At the HISS level, the (10-10) surface of SrRuGe3 (space group P63/mmc) (10.6 Å film) shows a DOS within ~0.2 eV of E_F of 0.441 states/eV per atom. According to rVV10, FeCoNi2Pt4 (space group I4/mmm, tetragonal) has a DOS within ~0.4 eV of E_F of 1.177 states/eV per atom, an electron spin polarization in an energy window around E_F of -50.38 % and a maximum local spin moment of 3.029 μ_B. At the LDA level, HfZrTaTe6 (space group Cm, monoclinic) (remark: doubtful: it includes the strain energy of another functional's geometry) shows an enthalpy of formation of -0.64 eV per atom. According to PBEsol, a neutral Ir vacancy in Mg2IrSi2 (space group P4/mbm) (40-atom cell, from the pure elements) has an energy of formation of 3.94 eV. According to HISS, an antimony dopant on a tin site (SbSn) in YIn2SnSe4 (space group P2/m, monoclinic) (1 in 4) has a DOS within ~0.4 eV of E_F of 0.177 states/eV per atom. At the r2SCAN+rVV10 level, a Mg5Sn2(010) slab (space group Ibam, orthorhombic) (14.1 Å film) shows an E_vac − E_F of 3.79 eV. At the rev-vdW-DF2 level, a Ta3Nb8(001) slab (space group C2/m, monoclinic) (18.6 Å film) shows an E_vac − E_F of 4.15 eV. According to r²SCAN, an AgCu3Al2(11-20) slab (space group P3m1, trigonal) (5.5 Å film) (remark: doubtful: the cells may differ in a second way, such as a distortion that only some of them made, so their differences needn't come from the stated change) has a z_max − z_min of the slab's atomic positions of 4.403 Å and a smallest interatomic separation of 2.405 Å. At the HSE06 level, a cadmium dopant on a gallium site (CdGa) (site 2 of 2) in MgZrGa6 (space group P4/mmm, tetragonal) (1 in 24) shows a DOS within ~0.4 eV of E_F of 0.313 states/eV per atom. At the PBEsol+SOC level, Mn2Ga2Sn (space group P-3m1, trigonal) shows a magnetization M of 0.86 Bohr magnetons per atom. According to r²SCAN, a lead dopant on a germanium site (PbGe) (site 1 of 2) in Pd2Ge (space group P31m, trigonal) (1 in 9) has an energy of substitution of 1.57 eV. At the PET-OMat-S (machine-learned potential) level, a TiIrP(10-10) slab (space group P-62m, hexagonal) (10.7 Å film) shows a surface energy γ of 2.03 J/m^2. At the vdW-DF-cx level, a Ta3Mo4(0001) slab (space group R-3m, rhombohedral) (19.5 Å film) shows an E_vac − E_F of 4.10 eV. At the PBEsol level, Li9Si2Ge (space group Immm, orthorhombic) shows a density of 1.813 g/cm³, an average nearest-neighbor distance ⟨d_NN⟩ of 2.655 Å, a cell parameter a of 4.351 Å, a cell length b of 6.173 Å, a c-axis lattice parameter of 13.05 Å and an average distance from Si to its 8 nearest neighbors of 2.662 Å. According to optB88-vdW, CaPdO3 (space group P6_322, hexagonal) (remark: doubtful) has a harmonic average of the effective mass of holes over crystal directions of 2.994 m_0. At the PBEsol level, neutral chlorine on the sulfur site (ClS) in Hg3ZrS2Cl6 (space group P2_1/c, monoclinic) (48-atom cell) shows a calculated widest band gap in the vicinity of the Fermi level of 1.798 eV and a calculated energy of the lowest unoccupied state relative to the highest occupied state of 0.286 eV. At the PET-OMAD-S (machine-learned potential) level, Au2C3SeS2 (space group P-1) shows a mean atomic volume of 18.0 Å³ per atom. According to mBJ, V3GaO8 (space group Cm) has a maximum local spin moment of 0.900 μ_B. At the r²SCAN level, a thin (10-11)-oriented layer of Co2PtNi2 (about 9 Å thick (on the ordered crystal's own axes)) shows a magnetization M of 1.14 Bohr magnetons per atom. According to optB88-vdW, a two-dimensional structure of WReS4 has a DOS within ~0.4 eV of E_F of 0.440 states/eV per atom. According to PBEsol, DyNi2Si2 (space group I4/mmm) has a cell parameter a of 3.925 Å, a c-axis lattice parameter of 9.412 Å, a density of 7.697 g/cm³, an average nearest-neighbor distance ⟨d_NN⟩ of 2.427 Å and a smallest interatomic separation of 2.278 Å. At the PET-MAD-S 1.6+D3(BJ) (machine-learned potential) level, TiSn3O8 (space group Immm) shows a mean atomic volume of 11.6 Å³ per atom. According to HSE06, Ta3NbV2C6 (space group P4mm) has a DOS within ~0.4 eV of E_F of 0.342 states/eV per atom. At the HISS level, Zr substituting for Hf (site 1 of 2) in Hf2InC (space group R3m) (1 in 14) shows a DOS within ~0.4 eV of E_F of 0.211 states/eV per atom. According to r²SCAN, Ba3NiRu2Ir3Sb2As4 (space group P1, triclinic) has a mean atomic volume of 22.6 Å³ per atom. According to r²SCAN, an UPb2(100) slab (space group Cmmm, orthorhombic) (4.5 Å film) has a DOS within ~0.2 eV of E_F of 0.936 states/eV per atom, an electron spin polarization in an energy window around E_F of 26.29 % and a maximum local spin moment of 2.413 μ_B. According to HSE06, an InSn2(001) slab (space group I4/mmm, tetragonal) (22.1 Å film) has a DOS within ~0.2 eV of E_F of 0.387 states/eV per atom. At the r²SCAN level, Cd substituting for Sc (site 1 of 4) in Sc4HfTiO10 (space group Cm) (1 in 12) shows a total spin magnetic moment of the cell of 1 μ_B and a maximum local spin moment of 0.485 μ_B. At the PET-OMAD-S (machine-learned potential) level, a SrMg2As2(10-11) slab (space group P-3m1, trigonal) (6.8 Å film) shows a surface energy γ of 0.51 J/m^2. According to vdW-DF3-opt1, the (100) surface of Hg4ZnSe2Te3 (space group Imm2) (8.9 Å film) has a calculated VBM–CBM gap of 0.46 eV. At the r²SCAN level, the (001) surface of Nb2W (space group I4/mmm) (14.6 Å film) shows an average nearest-neighbor distance ⟨d_NN⟩ of 2.759 Å, a z_max − z_min of the slab's atomic positions of 12.87 Å and a smallest interatomic separation of 2.717 Å. According to r²SCAN, Mn2Pd4InBi (space group C2/m, monoclinic) has a magnetization M of 1.14 Bohr magnetons per atom.